First-principles data

roterbärite (CuPdBiSe3), (0 0 1) slab, 6.7-Å-thick slab / HSE06 / nearest-neighbor distance averaged over all atoms: 2.438 Å / slab thickness between the outermost nuclei: 4.648 Å / separation of the closest pair of atoms: 2.342 Å
ScHf2NiCu2Al3(0 1 0) in Amm2, 22.3-Å-thick slab / r2SCAN / nearest-neighbor distance averaged over all atoms: 2.533 Å / slab thickness between the outermost nuclei: 20.92 Å / separation of the closest pair of atoms: 2.439 Å
Sc5Ag4Zn(1 1 0) in P4/mmm, 7.2-Å-thick slab / r2SCAN / nearest-neighbor distance averaged over all atoms: 2.873 Å / slab thickness between the outermost nuclei: 4.857 Å / separation of the closest pair of atoms: 2.819 Å
Zr4GaSi in P4/mcc, (101) surface, 6.2 Å film / r2SCAN / nearest-neighbor distance averaged over all atoms: 2.750 Å / slab thickness between the outermost nuclei: 4.660 Å / separation of the closest pair of atoms: 2.639 Å
Ba2SrTaO6(0 1 0) in C2/m, 9.1-Å-thick slab / r2SCAN / nearest-neighbor distance averaged over all atoms: 2.158 Å / slab thickness between the outermost nuclei: 8.385 Å / separation of the closest pair of atoms: 1.893 Å
Nb4InC2Se(11-20) in P-6m2, 4.8-Å-thick slab / r2SCAN / nearest-neighbor distance averaged over all atoms: 2.275 Å / slab thickness between the outermost nuclei: 4.187 Å / separation of the closest pair of atoms: 2.050 Å
Ba3Al2Ge2(1 0 0) in Immm, 6.5-Å-thick slab / r2SCAN / nearest-neighbor distance averaged over all atoms: 2.902 Å / slab thickness between the outermost nuclei: 4.682 Å / separation of the closest pair of atoms: 2.455 Å
Ni3AgSn2Bi(0 1 0) in Cm, 4.2-Å-thick slab / r2SCAN / nearest-neighbor distance averaged over all atoms: 2.474 Å / slab thickness between the outermost nuclei: 3.264 Å / separation of the closest pair of atoms: 2.340 Å
MgRhZn(0 0 1) in I4/mmm, 20.4-Å-thick slab / r2SCAN / nearest-neighbor distance averaged over all atoms: 2.587 Å / slab thickness between the outermost nuclei: 18.48 Å / separation of the closest pair of atoms: 2.519 Å
tetragonal yttrium oxychloride(1 0 0) in P4/nmm, 9.7-Å-thick slab / r2SCAN / nearest-neighbor distance averaged over all atoms: 2.431 Å / slab thickness between the outermost nuclei: 7.942 Å / separation of the closest pair of atoms: 2.141 Å
MoNi5(1 0 0) in Cmmm, 5.3-Å-thick slab / r2SCAN / nearest-neighbor distance averaged over all atoms: 2.435 Å / slab thickness between the outermost nuclei: 3.679 Å / separation of the closest pair of atoms: 2.395 Å
Al2GaB3N6 in P31m, (10-10) surface, 12.8 Å film / r2SCAN / nearest-neighbor distance averaged over all atoms: 1.605 Å / slab thickness between the outermost nuclei: 11.80 Å / separation of the closest pair of atoms: 1.439 Å
Ta2Fe3Co(10-10) in P6_3/mmc, 8.1-Å-thick slab / r2SCAN / nearest-neighbor distance averaged over all atoms: 2.494 Å / slab thickness between the outermost nuclei: 7.168 Å / separation of the closest pair of atoms: 2.321 Å
ZnO2 in Pa-3, (110) surface, 5.2 Å film / HSE06 / nearest-neighbor distance averaged over all atoms: 1.651 Å / slab thickness between the outermost nuclei: 4.740 Å / separation of the closest pair of atoms: 1.446 Å
Sc5HfN6(0 1 0) in C2/m, 9.5-Å-thick slab / r2SCAN / nearest-neighbor distance averaged over all atoms: 2.130 Å / slab thickness between the outermost nuclei: 7.705 Å / separation of the closest pair of atoms: 2.094 Å
CsCuF3 in P4/mbm, (101) surface, 8.4 Å film / r2SCAN / nearest-neighbor distance averaged over all atoms: 2.092 Å / slab thickness between the outermost nuclei: 8.110 Å / separation of the closest pair of atoms: 1.789 Å
Co2PdNi2(1 1 0) in I4/mmm, 3.6-Å-thick slab / r2SCAN / nearest-neighbor distance averaged over all atoms: 2.400 Å / slab thickness between the outermost nuclei: 2.000 Å / separation of the closest pair of atoms: 2.344 Å
VMn2Ga(1 1 0) in Fm-3m, 6.1-Å-thick slab / r2SCAN (remark: doubtful) / nearest-neighbor distance averaged over all atoms: 2.584 Å / slab thickness between the outermost nuclei: 4.339 Å / separation of the closest pair of atoms: 2.526 Å
HfTaC2(1 0 0) in P4/nmm, 9.6-Å-thick slab / r2SCAN / nearest-neighbor distance averaged over all atoms: 2.173 Å / slab thickness between the outermost nuclei: 8.050 Å / separation of the closest pair of atoms: 2.101 Å
La2CoPtGe4(0 1 0) in Amm2, 10.7-Å-thick slab / r2SCAN / nearest-neighbor distance averaged over all atoms: 2.569 Å / slab thickness between the outermost nuclei: 9.208 Å / separation of the closest pair of atoms: 2.282 Å
KScS2 in R-3m, (11-20) surface, 3.8 Å film / HSE06 / nearest-neighbor distance averaged over all atoms: 2.636 Å / slab thickness between the outermost nuclei: 2.454 Å / separation of the closest pair of atoms: 2.438 Å
CaNiAl(0 1 0) in Pbcm, 3.7-Å-thick slab / r2SCAN / nearest-neighbor distance averaged over all atoms: 2.376 Å / slab thickness between the outermost nuclei: 3.178 Å / separation of the closest pair of atoms: 2.324 Å
BaMg2AuAg(1 0 0) in I4mm, 4.5-Å-thick slab / r2SCAN / nearest-neighbor distance averaged over all atoms: 2.812 Å / slab thickness between the outermost nuclei: 2.707 Å / separation of the closest pair of atoms: 2.658 Å
Mg3La3IrPd2 in P-62m, (10-10) surface, 13.0 Å film / PBEsol / nearest-neighbor distance averaged over all atoms: 2.834 Å / slab thickness between the outermost nuclei: 11.44 Å / separation of the closest pair of atoms: 2.703 Å
YZrP2(10-10) in R-3m, 8.8-Å-thick slab / r2SCAN / nearest-neighbor distance averaged over all atoms: 2.584 Å / slab thickness between the outermost nuclei: 8.023 Å / separation of the closest pair of atoms: 2.470 Å
RbSnCl2I(0 0 1) in P2_1/m, 8.2-Å-thick slab / r2SCAN (remark: doubtful: the cell's symmetry or starting geometry may have kept it from a lower structure) / nearest-neighbor distance averaged over all atoms: 2.795 Å
Cu2Sb2Se5 in C2/m, two-dimensional (2D) nanosheet, 1 layer thick / r²SCAN+D3(BJ) / nearest-neighbor distance averaged over all atoms: 2.413 Å / thickness between the outermost atoms: 6.010 Å / lattice constant a: 3.934 Å / length of lattice vector b: 6.444 Å
V3Ru2Ga2(10-11) in R-3m, 3.6-Å-thick slab / r2SCAN / nearest-neighbor distance averaged over all atoms: 2.433 Å / slab thickness between the outermost nuclei: 3.094 Å / separation of the closest pair of atoms: 2.262 Å
WRuNi2(1 0 0) in I4/mmm, 3.6-Å-thick slab / r2SCAN / nearest-neighbor distance averaged over all atoms: 2.418 Å / slab thickness between the outermost nuclei: 1.870 Å / separation of the closest pair of atoms: 2.401 Å
Cr8N(1 0 0) in P4_2/mnm, 16.5-Å-thick slab / r2SCAN / nearest-neighbor distance averaged over all atoms: 2.104 Å / slab thickness between the outermost nuclei: 15.04 Å / separation of the closest pair of atoms: 1.839 Å
KClF2(11-20) in R-3m, 13.0-Å-thick slab / HSE06 / nearest-neighbor distance averaged over all atoms: 2.047 Å / slab thickness between the outermost nuclei: 10.78 Å / separation of the closest pair of atoms: 1.846 Å
FeIr5(0 1 0) in Cm, 4.1-Å-thick slab / r2SCAN / nearest-neighbor distance averaged over all atoms: 2.474 Å / slab thickness between the outermost nuclei: 2.549 Å / separation of the closest pair of atoms: 2.390 Å